First-principles data

The (100) surface plane of anti-K2NiF4-type K₄OBr₂ (t_film = 7.7 Å) was studied in PBEsol, where its surface formation energy equals 0.2 J/m^2.

The (100) surface of RhCo8 (I4/mmm) (7.5 Å film) was studied in SevenNet-0 (machine-learned potential), where its surface formation energy equals 2.6 J/m^2.

Within PBEsol, In substituting for Ag in SrMg4AgZn2 (R-3m) (1 in 4) is found to have a ΔE_sub of 0.3 eV.

A neutral H interstitial in Ag2SnGeTe4 (Fmm2) (32-atom cell, from the pure elements) was studied in r2SCAN, where its energy of formation equals 0.8 eV.